Calculated properties

Ir in Fm-3m, unsupported (110) film with a thickness of 0.68 nm, made, 5 atomic layers thick, top surface covered by an ordered chlorine overlayer at 9.5 atoms nm⁻², T = 300 K, current ∥ [001] | RPBE on rescaled r2SCAN geometries (remark: not checked against measurements; functionals differ widely on its moments; the adsorbed atoms are so close that they probably repel and overlap) | conductance per unit width in the ballistic limit: 10.0 G₀/nm | specific ballistic conductance G_b/A: 1.13 ×10¹⁵ S/m² | ballistic conductance per area normalized to the bulk value: 0.562 | relative conductivity σ/σ_bulk (constant-τ approximation, same τ for both): 0.240 | ballistic conductance normalised by that of the bare film for the same transport direction: 0.799
Al-Sc compound Al3Sc in Pm-3m, unsupported (110) film with a thickness of 0.72 nm, made, 5-atomic-layer slab, Al termination on both surfaces, ordered H overlayer adsorbed on the upper one at a coverage of 4.2 atoms/nm², 300 K, current ∥ [001] | PBEsol on rescaled r2SCAN geometries (remark: not checked against measurements) | Sharvin conductance per width G_Sh/W at a Fermi-level offset of -0.2 eV: 5.79 G₀/nm | Sharvin conductance per width G_Sh/W at a Fermi-level offset of -0.1 eV: 6.33 G₀/nm | Sharvin conductance per width G_Sh/W at a Fermi-level offset of +0.1 eV: 6.68 G₀/nm | Sharvin conductance per width G_Sh/W at a Fermi-level offset of +0.2 eV: 6.41 G₀/nm
NiAl in Pm-3m, free-standing 0.74 nm thick (111) film, 9 atomic layers, both faces Al-terminated, with 7.1 N atoms/nm² adsorbed in an ordered layer on the top face, 300 K, current along [1-21] | RPBE on rescaled r2SCAN geometries (remark: not checked against measurements) | Sharvin conductance per width G_Sh/W at a Fermi-level offset of -0.2 eV: 4.72 G₀/nm | Sharvin conductance per width G_Sh/W at a Fermi-level offset of -0.1 eV: 5.62 G₀/nm | Sharvin conductance per width G_Sh/W at a Fermi-level offset of +0.1 eV: 4.88 G₀/nm | Sharvin conductance per width G_Sh/W at a Fermi-level offset of +0.2 eV: 4.73 G₀/nm
Ta in Im-3m, unsupported (110) film with a thickness of 1.4 nm, made, 6 ML, T = 300 K, I ∥ [001] | PBEsol + non-self-consistent spin-orbit coupling on rescaled r2SCAN geometries (remark: not checked against measurements) | Sharvin conductance per width G_Sh/W at a Fermi-level offset of -0.2 eV: 31.5 G₀/nm | Sharvin conductance per width G_Sh/W at a Fermi-level offset of -0.1 eV: 30.1 G₀/nm | Sharvin conductance per width G_Sh/W at a Fermi-level offset of +0.1 eV: 29.4 G₀/nm | Sharvin conductance per width G_Sh/W at a Fermi-level offset of +0.2 eV: 27.8 G₀/nm